Calculated properties

Compound, Symmetry, System, Method, Remark, Result, measured
In4P3As, Cm, "(010) surface, 10.5 Å film", DFT-r2SCAN, -, calculated E_gap 1.51 eV, -
AlCu, #166, "(10-10)-oriented surface, t_film = 4.0 Å", DFT-PBEsol, -, surface energy σ 1.31 J/m², -
ZrNbN2, #187, -, DFT-r2SCAN, -, E_f -1.57 eV/atom, -
IrGa3, P42/mnm, "(100) surface, 13.0 Å film", DFT-r2SCAN, -, E_vac − EF 4.83 eV, -
rock salt TiC, -, "(110)-oriented surface, t_film = 7.6 Å", DFT-PBEsol, -, density of states within about 0.2 eV of the Fermi energy 0.427 states/eV per atom, -
chalcopyrite AgAlS2, I-42d, "Co substituting for Ag, 1 in 8", DFT-PBEsol, -, cell parameter a 5.570 Å; unit cell dimension c 10.45 Å; mean distance between the dopant and its 4 nearest neighbours 2.281 Å; relative variation of the volume per atom -2.068 %, -
Ta3NbN4O4, P1, -, DFT-PBEsol, -, atomic volume 10.6 Å3/atom, -
NbW2CrP2, #99, "(110)-oriented surface, t_film = 9.0 Å", DFT-r2SCAN, doubtful, surface energy σ 1.65 J/m², -
Pb4TeS3, #221, -, DFT (LDA), -, atomic volume 26.5 Å3/atom, -
TiNbO4, #65, "(100)-oriented surface, t_film = 6.6 Å", optB86b-vdW+U, doubtful: it includes the strain energy of another functional's geometry, surface energy σ 0.88 J/m², -
RuSeTe, #31, "(100)-oriented surface, t_film = 5.9 Å", DFT-PBE, -, mean nearest-neighbour distance 2.462 Å; vertical distance between the film's topmost and bottommost nuclei 4.109 Å; shortest interatomic distance 2.353 Å, -
FeB-type ZrSi, -, "(010)-oriented surface, t_film = 7.5 Å", DFT-PBE, -, E_vac − EF 3.66 eV, -
BaNi2AsP, #107, "(100)-oriented surface, t_film = 7.9 Å", DFT-PBEsol, -, E_vac − EF 3.69 eV, -
monoclinic InSe, #12, -, PBE+D3(BJ), -, cell parameter a 11.89 Å; unit-cell edge length b 4.140 Å; unit cell dimension c 4.504 Å; calculated density 6.211 g/cc; mean nearest-neighbour distance 2.689 Å; lattice parameter β (conventional cell) 110.8 deg, InSe (phase not stated): density 5.55 g/cm³
MnNiCl2I2, Cm, "sheet, 2 layers", DFT (LDA), -, cleaving energy 0.18 J/m², -
Fe3Sn, #194, "(0001)-oriented surface, t_film = 4.3 Å", WC, -, net magnetic moment μ 1.87 μB per atom, -